As DB [one Al, one Ga, one In back-bonded] near the Al2O3/As-terminated In0.5Ga0.5As(001) interface, 1.0 Å into the In0.5Ga0.5As from interface 2, the lower As-terminated (001) face of In0.5Ga0.5As against Al2O3, total charge 0, reaction: As-H + NH3 → As-NH2 + H2 | r²SCAN + harmonic transition-state theory (remark: one path at one site in one model; only H's modes are counted, with one too many at the saddle; no tunnelling; not checked against measurements) | kf,H/kf,D at 125 °C: 1.7 | kf,H/kf,D at 400 °C: 1.3 | kH/kD for the reverse reaction at 125 °C: 0.8 | kH/kD for the reverse reaction at 400 °C: 1.0
rutile TiO2 with 1 In for Ti and 1 interstitial Li in 16 formula units, lowest arrangement found, stress-free, space group P1, the ideal rutile cell's axes a ≤ b | DFT-PBEsol (remark: the same calculation in PBEsol on the r2SCAN+rVV10 structure missed its lab check; the rutile cell can't hold a distortion that may lower it) | a-axis high-frequency permittivity ε∞: 6.64 | bb component of the electronic dielectric tensor: 6.68 | ε^∞_cc: 7.99
(111) face of bare nickel, ordered monolayer of the carboxylic acid C13H23F3O2 (R-COOH → RCOO* + ½ H2, R = 12,12,12-trifluorododecyl), coverage 3.85 molecules nm⁻², 1 per surface cell | r²SCAN+rVV10 on rev-vdW-DF2 geometries (remark: not checked against measurements; uncertain by about 0.2 μB) | change in the ferromagnetic slab's spin magnetic moment on monolayer formation: 0.2 μB per molecule
amorphous InGaO_x (In/Ga = 1/2), O atom (bonded to 1 In and 3 Ga; 3.80 Å from the defect) at an O vacancy holding two H (charge 0; as two H on metals; the missing O was bonded to 2 Ga; nearest metals Ga at 1.7 Å, Ga at 1.9 Å, Ga at 2.6 Å, In at 3.4 Å and In at 3.5 Å) | HSE06 on r²SCAN geometries (remark: such values missed their lab check; a learned potential made the glass; includes a lasting rearrangement of the glass) | C_Q(¹⁷O): -1.90 MHz
GaN (P63mc), Sn on Ga's site at the perfect basal screw dislocation, Burgers vector 1/3⟨11-20⟩, line along ⟨11-20⟩, core structure: shuffle set, in the middle of a six-membered ring, one defect per 12.7 Å of line | DFT-r2SCAN (remark: this method missed its lab check in Si) | binding energy to the dislocation in charge state +1 (positive = attractive): 0.55 eV
I-doped wurtzite CdS (P6₃mc) with I on 2.78% of the S sites (5.5×10²⁰ cm⁻³), neutral dopants in a periodic supercell, lattice constants fixed at the undoped r2SCAN+rVV10 values, without SOC | LAK on r²SCAN geometries (remark: not checked against measurements) | free-electron-to-donor ratio n/ND: 1
reaction Ru(CH2CHCHCH2)(PhEt)* + O* → Ru(CH2CHCCH2)(PhEt)* + OH* on Ru(10-15) precovered with 5.9 O per nm², 1.69 nm² cell, PhEt: ethylbenzene | harmonic transition-state theory on rev-vdW-DF2 (remark: this method missed its lab check on clean surfaces' barriers; the layer rearranges into a higher form than its reference, and a lower one may exist; the search may have missed a lower arrangement of the layer; may be too fast, as any rise to the separated fragments isn't counted) | log10 of the forward rate constant in s⁻¹ at 200 °C, per site at unit coverages: -4.0 | log10 of the forward rate constant in s⁻¹ at 300 °C, per site at unit coverages: -1.0 | log10 of the forward rate constant in s⁻¹ at 400 °C, per site at unit coverages: 1.1
amorphous 2:1:3 indium-gallium-zinc oxide, O atom (bonded to 2 In and 2 Zn; 2.35 Å from the defect) at interstitial H (charge -1; as H on metal; nearest metals Zn at 1.9 Å, In at 1.9 Å, Zn at 2.1 Å, Zn at 2.2 Å and In at 3.4 Å) | LAK on r²SCAN geometries (remark: such values missed their lab check; a learned potential made the glass; usually not the lowest form at this charge; includes a lasting rearrangement of the glass) | C_Q(¹⁷O): -4.05 MHz